Simulation summary

1. interstitial H atom near the interface of a Si₄O₅N₂ layer on Si(001), 0.1 Å into the Si from interface 1, bonded to 1 N at charge +1, bonded to 1 Si at charge -1: HISS (remark: one site in one model; one charge is only metastable; the same calculation in HSE06 missed its lab check) ε(+1/0) − E_VBM, Si 1.53 eV
2. reaction of adsorbed cyclo[CCHCHCHCH] with adsorbed O to adsorbed cyclo[CCCHCHCH] and OH on Mo(110): harmonic transition-state theory on RPBE//rev-vdW-DF2 log10(kf/s⁻¹) at 200 °C, per site at unit coverages 1.0, log10(kf/s⁻¹) at 300 °C, per site at unit coverages 3.2, log10(kf/s⁻¹) at 400 °C, per site at unit coverages 4.6, log10 kb (s⁻¹ per site, unit coverages) at 300 °C 8.4
3. monoclinic ZrO2(001) on amorphous SiO2, Si atom (bonded to 4 O at 1.60 to 1.62 Å; 5.8 Å into the amorphous SiO2 from the interface) in a stack: HSE06 (remark: one small model of the interface) q_Si (IAO, ground state) 1.85 e
4. hydroxylated monoclinic ZrO2(-111), with 4.5 bridging OH per nm², tetrakis(dimethylamido)hafnium adsorbed on a full inhibitor layer of butanethiol (bound by BuSH + OH* → C4H9S* + H2O; 3.0 per nm²), 1.33 nm² cell: transition-state theory on ωB97M-V//r2SCAN+rVV10 (remark: not checked against measurements; with estimated vibrations) activation energy of non-dissociative desorption at 250 °C (Arrhenius) 1.06 eV, log10(k_des/s⁻¹) for molecular desorption at 150 °C 6.4, log10(k_des/s⁻¹) for molecular desorption at 250 °C 8.9, log10(k_des/s⁻¹) for molecular desorption at 350 °C 10.5
5. CuAu-I ordered InGaAs2 (P-4m2), Nb on Ga's site, net spin 1 μB at charge +1 and 2 μB at charge 0: DD-r2SCAN total mass-weighted distortion ΔQ (+1/0) 1.40 amu^½ Å, ΔR_max between charge states +1 and 0 0.05 Å
6. rutile SnO₂ (P4₂/mnm), v_Sn–F_O pair, charge -2, spin 1/2, about C1 symmetry, nucleus: Sn with 6 O at 1.97 to 2.10 Å, 5.05 Å from the atom with the most spin: PBEsol on HSE06 geometries (remark: the isotropic part lacks core polarization) Fermi contact term of the ¹¹⁹Sn hyperfine interaction 51.2 MHz, ¹¹⁹Sn dipolar hyperfine coupling T (A∥ = a_iso + 2T) -0.72 MHz
7. wurtzite Al₀.₆₇Sc₀.₃₃N in which Ti replaces 2.08% of the cations and C replaces 2.08% of the anions, stress-free, one quasi-random Al31Sc16TiCN47 cell: LDA (remark: the same calculation in r2SCAN+rVV10 missed its lab check) kt2 (electromechanical coupling) 28.0 %
8. β-Si3N4(0001) with 6.0 OH and 6.0 NH per nm², reaction O-H* + MoCl5 → O-MoCl4* + HCl at a full inhibitor layer of (dimethylamino)trimethylsilane (bound by SiMe3(NMe2) + H* → SiC3H9* + C2H7N; 2.0 per nm²), less one molecule per cell,, 1.50 nm² cell, gas at 10 Pa: transition-state theory on optB88-vdW//r2SCAN+rVV10 (remark: not checked against measurements; from a constrained structure, not a true saddle; the slab has a lower form; with estimated vibrations) base-10 logarithm of the per-site net rate in s⁻¹ at 250 °C, assuming no competing reactions 2.8, base-10 logarithm of the per-site net rate in s⁻¹ at 400 °C, assuming no competing reactions 2.6, base-10 logarithm of the per-site net rate in s⁻¹ at 550 °C, assuming no competing reactions 2.1
9. gaseous Ru(CH2CHCH2)2(cod), cod: 1,5-cyclooctadiene: PBE0-D3(BJ) total dipole moment 0.20 D, HOMO energy -6.08 eV, computed HOMO–LUMO energy gap 5.86 eV, ZPE 861.6 kJ mol⁻¹, standard absolute entropy, 298 K 477 J/(mol K)
10. alpha-cristobalite SiO₂ (101) surface carrying 4.9 × 10¹⁴ single silanols/cm², band of the skeletal bend at CH bonded to two C and Hf (the lower in wavenumber of 2 such; 2 modes per cell) at the reacting site after the step O-H* + Hf(MeCp)2Me(OMe) → O-Hf(MeCp)2(OMe)* + CH4, 1.6 nm² cell: r2SCAN+rVV10 (remark: such values missed their lab check in r2SCAN+rVV10; the product may have lower forms) harmonic frequency ω of the band's lowest-frequency mode 617 cm⁻¹, upper end of the band's harmonic frequency range 627 cm⁻¹
11. clean TiN(100) surface, reaction MoCl5 → MoCl4* + Cl* at a full inhibitor layer of trichloro(propyl)silane (bound by Si(nPr)Cl3 → SiC3H7Cl2* + Cl*; 1.7 per nm²), less one molecule per cell,, 1.78 nm² cell: r2SCAN+rVV10 (remark: an unconfirmed saddle; its electronic state is in doubt) Bader charge of the reacting Ti atom at the transition state 1.80 e, Bader charge of the reacting Mo atom at the transition state 1.40 e, Bader charge of the reacting Cl atom at the transition state -0.64 e
12. clean copper (111) surface, reaction [C4H10O3P]* + HfCp(NMe2)3 → NMe2* + [C4H10O3P]Hf(C5H5)(NMe2)2* (HfCp(NMe2)3 = (cyclopentadienyl)tris(dimethylamido)hafnium) at a full inhibitor layer of butylphosphonic acid (bound by BuPO3H2 → PC4H10O3* + ½ H2; 5.4 per nm²), 1.48 nm² cell: optB88-vdW//r2SCAN+rVV10 (remark: not checked against measurements; a product has no bond to the surface, and might desorb; a surface atom is drawn up, over an unknown barrier) reaction energy before product desorption, relative to the separated reactants -0.18 eV
13. gas-phase TeO₂⁺ production via e⁻ + TeO₂(OH) → TeO₂⁺ + OH + 2e⁻: ωB97M-V//ωB97X-D3(BJ) (remark: not checked against measurements) thermochemical threshold at 0 K 12.37 eV
14. alpha-Al₂O₃, Hᵢ–La_Al pair, charge -1, C1 symmetry: HSE06 at r2SCAN's lattice H–Al separation averaged over 2 neighbours of the defect's hydrogen atom (80-site supercell, single-k-point sampling) 1.707 Å
15. Nb5Pd4P4 (I4/m), r2SCAN structure: LAK + Boltzmann transport with a constant mean free path (remark: the same calculation in r2SCAN missed its lab check) ordinary RH at 295 K (H ∥ a, low-field limit, negative if electron-like) 0.946 ×10⁻¹⁰ m³/C, low-field ordinary Hall coeff. (295 K, B ∥ c, n-type negative) 7.76 ×10⁻¹⁰ m³/C, low-field ordinary Hall constant at 295 K, averaged over field directions (positive if hole-like) 3.22 ×10⁻¹⁰ m³/C
16. Ge(100)-p(2×2) (bare surface, buckled dimers), AsH3 adsorbed, 1.28 nm² cell, gas at 10 Pa: transition-state theory on rev-vdW-DF2//r2SCAN+rVV10 (remark: this method missed its lab check on desorption) common logarithm of the fraction of sites occupied by the intact molecule at equilibrium at 250 °C, disregarding reactions -6.0
17. Pd5GaAs (P4/mmm), r2SCAN structure: PBEsol ρ₀λ product along a (constant mean free path approximation) 43.9 ×10⁻¹⁶ Ω m², ρ₀λ product along c (constant mean free path approximation) 32.4 ×10⁻¹⁶ Ω m², resistivity times electron mean free path (same λ for all states, from the directional mean of the conductivity) 39.2 ×10⁻¹⁶ Ω m²
18. CH₂CHCCH on the silicon-terminated IrSi(011) surface, Miller index referred to axes b < a < c: optB88-vdW//rev-vdW-DF2 (remark: the same calculation in rev-vdW-DF2 missed its lab check on binding energies) adsorption free energy in the harmonic approximation at 200 °C and 10 Pa -1.02 eV, adsorption free energy in the harmonic approximation at 300 °C and 10 Pa -0.71 eV, adsorption free energy in the harmonic approximation at 400 °C and 10 Pa -0.40 eV
19. CoSi₂(111) (bare, Si-Co-Si termination), surface Si atom (bonded to 3 Co and 3 Si, and to O and C of the adsorbate; 0.2 Å below the adsorbate-free surface's top heavy atom) beside reacted Co2(CO)8 (split into 2 × C4CoO4 (on Co and Si)), coverage 0.91 per nm²: r2SCAN on r2SCAN+rVV10 geometries (remark: other products may be lower) Bader charge on Si in the ground state 1.14 e, Bader charge on core-ionised Si, counting the hole's positive charge 0.25 e
20. bare C54-TiSi2(001), reaction MoCp2H2 → MoH(C5H5)2* + H* (MoCp2H2 = bis(cyclopentadienyl)dihydridomolybdenum), 1.57 nm² cell: rev-vdW-DF2//r2SCAN+rVV10 (remark: not checked against measurements; a structure isn't fully relaxed; the slab has a lower form) reaction energy before product desorption, relative to the separated reactants -2.14 eV
21. gaseous MoCl2(OH)3: ωB97M-V//PBE0-D3(BJ) spin multiplicity of the ground state 2
22. native oxide of tungsten, modeled as amorphous WO₃ with 4.1 OH per nm², reaction pyridine → C5H4N* + H* (by C-H scission), 1.46 nm² cell, gas at 10 Pa: transition-state theory on rev-vdW-DF2//r2SCAN+rVV10 (remark: this method missed its lab check on sticking probabilities; a lower path may exist; one patch of a glass that a learned potential made; the product can fall back, so it assumes a further step that takes 1 s; with estimated vibrations) base-10 logarithm of the per-site net rate in s⁻¹ at 150 °C, assuming no competing reactions -19.8, base-10 logarithm of the per-site net rate in s⁻¹ at 250 °C, assuming no competing reactions -18.4, base-10 logarithm of the per-site net rate in s⁻¹ at 350 °C, assuming no competing reactions -17.4, base-10 logarithm of the per-site net rate in s⁻¹ at 450 °C, assuming no competing reactions -16.7
23. cation-deficient wurtzite AlN with 6.25% of cation sites vacant to compensate Si on 18.8% of cation sites, stress-free, one quasi-random Al36Si9N48 cell: r²SCAN longitudinal bulk acoustic wave velocity along the c axis, open circuit 10.80 km/s
24. bixbyite In₂O₃ (Ia3̄), N_O center, in its lowest form at each charge: DD-r2SCAN (remark: not checked against measurements) (2+/0) CTL above the VBM 1.83 eV, shift per unit pressure of the (+2/0) defect level measured from the valence band edge, ET − EV -12 meV/GPa, ∂(E_CBM − ε(+2/0))/∂P 48 meV/GPa
25. the gas-phase dissociative electron attachment e⁻ + ClF → Cl + F⁻: r2SCAN-D4//ωB97X-D3(BJ) (remark: not checked against measurements) thermochemical threshold at 0 K -0.69 eV
26. tetragonal (P42/nmc) ZrO2 with Gd on 12.5% of the cation sites and Nb on 12.5% of the cation sites, stress-free, one quasi-random Zr24Gd4Nb4O64 cell: r2SCAN+rVV10 theoretical density 6.380 g cm⁻³, effective polar phonon wavenumber 245 cm⁻¹
27. the gas-phase reaction GeMe3(vinyl) → GeHMe3 + C2H2: r2SCAN-D4//PBE0-D3(BJ) (remark: not checked against measurements) ΔrH(298 K) 176.1 kJ mol⁻¹
28. amorphous Al2O3 on amorphous SiO2, O atom (bonded to 1 Si at 1.72 Å and 2 Al at 1.83 to 1.85 Å; 4.2 Å from the defect's centre; 1.3 Å into the amorphous Al2O3 from the interface) at an O vacancy with added F (charge -1; 1.1 Å into the amorphous Al2O3 from the interface) in a stack: HSE06 ΔSCF (remark: atoms' shifts narrowly missed their lab check; one small model of the interface; atoms move off their sites) O 1s core-level shift relative to the same atom in the defect-free structure -1.00 eV
29. diamond cubic Si (Fd3̄m), Geᵢ center, net spin 0 μB at charge +2 and 1 μB at charge +1: r²SCAN (remark: one charge is never the lowest (negative U)) total mass-weighted distortion ΔQ (+2/+1) 2.86 amu^½ Å, ΔR_max between charge states +2 and +1 0.31 Å
30. aqueous oxidation of the Si-Si bond of SiH(OH)-SiH2 in the ring SiH(OH)(SiH2)4 (a cluster model of amorphous silicon) by H2O2, 3 further explicit waters, etchant at 1 mol/L, multistep oxidation: r2SCAN-D4/SMD//B3LYP-D4 (remark: this method missed its lab check; the change with temperature is unreliable) log10 of the Eyring rate constant per bond (s⁻¹) at 80 °C and 1 M etchant 3.2
31. the gas-phase dissociation VOCl → VO + Cl: B2GP-PLYP-D3(BJ)//ωB97X-D3(BJ) (remark: not checked against measurements) bond cleavage energy at 0 K 4.43 eV
32. substitutional N at the O site in low-density amorphous InGaZnO₄ (ρ = 5.53 g/cm³), at an O site originally bonded to Ga at 1.90 Å, In at 2.25 Å, In at 2.25 Å, In at 2.32 Å: HSE06 (relaxed in HSE06) (remark: a learned potential made the glass; not checked against measurements, and a related check on crystals missed; one site in one model) correlation energy U -0.25 eV